First-principles data

Calculations on the (11-20) surface of TaW2MoP4 in P-6m2 (4.8 Å film) with HSE06 yield a work function of 4.61 eV.
With WC, we obtain for Sn substituting for In in In2Al3P5 in C2 (1 in 6) (remark: doubtful: it includes the strain energy of another functional's geometry) a substitution energy of 1.27 eV.
With r2SCAN+D3(BJ)-ATM, we obtain for the (110) surface of LiScIrSb in F-43m (6.8 Å film) a work function of 2.56 eV.
Calculations on molybdenum-site vanadium in orthorhombic MoNi2Si3 in Pmc2_1 (1/4 substitution) with HSE06 yield a substitution energy of 0.08 eV.